| compound | symmetry | functional | mean density of states in a window of roughly ±0.4 eV centred on E_F [states/eV per atom] | energy measured from that of the P4/mmm ordering with an unlike-pair fraction of 33% [meV per atom] |
|---|---|---|---|---|
| FeCoAl2 | I4/mmm | DFT (PBEsol) | 1.022 | -1.101 |